Crystal	Symmetry	System	Method	Remark	Result
TiC	#225	Zn in solid solution, rich limits set by the pure elements or spontaneous vacancies, ignoring other compounds	optB86b-vdW on r2SCAN geometries	the same calculation in r2SCAN missed its lab check	Q (V_C mechanism, equilibrium, Ti-rich, from the most stable site) 2.76 eV; equilibrium activation energy for diffusion by the C vacancy mechanism, relative to its most stable site (C-rich limit) 3.62 eV
TaC	#225	Zn in solid solution, rich limits set by the pure elements or spontaneous vacancies, ignoring other compounds	optB86b-vdW on r2SCAN geometries	the same calculation in r2SCAN missed its lab check	Q (V_C mechanism, equilibrium, Ta-rich, from the most stable site) 3.70 eV; equilibrium activation energy for diffusion by the C vacancy mechanism, relative to its most stable site (C-rich limit) 5.49 eV